At the DFT-r2SCAN level, Li2 P1 S3 in No. 162 shows a magnetic moment of 0.00 μB/atom.
At the DFT-r2SCAN level, K2 O6 S2 in No. 150 shows a formation energy per atom of -1.78 eV per atom. As measured, K2 O6 S2 (P321) has a formation enthalpy of -413.6 kcal/mol (298 K).
According to DFT-HSE06, O4 Se1 Tl2 in No. 164 has a calculated band gap of 4.03 eV.
At the r²SCAN+U level, CoOF in Pmn21 shows a decomposition energy (negative if stable) of 89 meV per atom.
According to r²SCAN+U, Cr1 Ni2 O6 Os1 in No. 146 (remark: the magnetic order is undecided) has a magnetic moment of 0.40 μB/atom.
At the DFT-r2SCAN level, Ba1 K1 O6 W2 in No. 123 shows a density of 8.38 g/cm^3, a decomposition energy (negative if stable) of 83 meV per atom, an E_coh of 6.06 eV per atom and a D(E_F) of 0.15 per eV per atom.
According to DFT-PBE, B4 In1 Nb2 Ti1 in No. 187 has a shear modulus of 147 GPa and a modulus of elasticity in tension of 354 GPa.
At the r²SCAN+rVV10 level, Ba3 Li1 N1 in No. 194 shows a density of 3.59 g/cm^3, an E_coh of 3.02 eV per atom and a D(E_F) of 0.60 per eV per atom.
At the DFT-PBE level, Cs4 Gd1 Na1 Te4 in No. 82 shows an average volume per atom of 55.4 Å³ per atom.
According to DFT-HSE06, CdI2-type HfS2 has a calculated band gap of 1.71 eV. In the lab, HfS2 (P-3m1) shows a band gap of 1.96 eV (n-type).
At the DFT-HSE06 level, B2 Li3 O6 Sc1 in No. 14 shows a calculated band gap of 6.73 eV.
At the DFT-r2SCAN level, As2 Cs1 H1 O6 in No. 82 shows an average volume per atom of 22.2 Å³ per atom.
At the r²SCAN+U level, Ag1 Ni1 O2 in No. 14 (remark: the magnetic order is undecided) shows a magnetic moment of 0.25 μB/atom.
At the r²SCAN+rVV10 level, BiSc3O4Cl4 in P4mm shows a formation energy per atom of -2.78 eV per atom.
At the r²SCAN+rVV10 level, Au1 Cs1 S2 Zn1 in No. 67 shows a density of 5.96 g/cm^3 and an E_coh of 3.43 eV per atom.
At the HSEsol level, Cu3 P1 S4 in No. 215 shows a calculated smallest valence-to-conduction band separation at the same k-point of 1.49 eV, a density of 4.29 g/cm^3 and a decomposition energy (negative if stable) of 46 meV per atom.
At the r²SCAN+U level, Mn1 O4 W1 in No. 88 shows a largest local moment of 4.41 μB, a μ_0M_s of 0.00 T and an energy of the lowest non-ferromagnetic order relative to the ferromagnetic state of -2.2 meV per magnetic atom. In the lab, Mn1 O4 W1 (P2/c) shows an ordered moment of 4.42 μB (for Mn).
According to r²SCAN+rVV10, C2 Ta1 W1 in No. 166 has an average volume per atom of 10.7 Å³ per atom.
According to DD-r²SCANH with spin-orbit coupling, Al5 Cd4 Ga3 S16 in No. 82 has a calculated band gap of 4.51 eV.
At the r²SCAN+rVV10 level, Cs3Rb4K2As3 in P-3m1 shows a formation energy per atom of -0.45 eV per atom.
At the DFT-r2SCAN level, Na2UTiO6 in R-3 shows a magnetic moment of 0.00 μB/atom.
At the DFT-PBEsol level, Pt2 V1 in No. 63 shows a density of 17.25 g/cm^3 and a D(E_F) of 0.64 per eV per atom.
At the DFT-r2SCAN level, Cd1 Cl1 N1 Zn1 in No. 62 shows an average volume per atom of 20.0 Å³ per atom.
At the r²SCAN+U level, Ba1 Fe2 O4 in No. 7 shows a magnetic moment of 0.00 μB/atom.
At the r²SCAN+rVV10 level, Cl6 K1 Mo1 V1 in No. 143 shows a formation energy per atom of -1.66 eV per atom.
According to r²SCAN+U+rVV10, Br2 Ti1 in No. 227 has a formation energy per atom of -1.46 eV per atom. Experimentally, Br2 Ti1 (P-3m1) has a formation enthalpy of -402 kJ/mol (298.15 K).
At the r²SCAN+rVV10 level, MgMnSbF7 in P1 shows a density of 4.34 g/cm^3 and a decomposition energy (negative if stable) of 34 meV per atom.
According to DFT-r2SCAN, Ca2 Ga1 Ir3 in No. 194 has a formation energy per atom of -0.58 eV per atom.
At the r²SCAN+U level, Co1 Li1 O4 Ti1 in No. 74 shows an average volume per atom of 9.7 Å³ per atom.
At the DFT-r2SCAN level, Co2 H1 O5 P1 in No. 9 shows a largest local moment of 2.55 μB, a μ_0M_s of 0.00 T and an energy of the lowest non-ferromagnetic order relative to the ferromagnetic state of -20.7 meV per magnetic atom.
At the r²SCAN+rVV10 level, Ag2 La1 Te4 Tl1 in No. 99 (nonmagnetic calculation) shows a shear modulus of 14.4 GPa and a modulus of elasticity in tension of 38.5 GPa.
At the r²SCAN+rVV10 level, HgCdTe2 in I-42d shows a formation energy per atom of -0.33 eV per atom.